DFT results

LaKSeTe in R3m
functional: RPA@r2SCAN
E_form: -1.8 eV per atom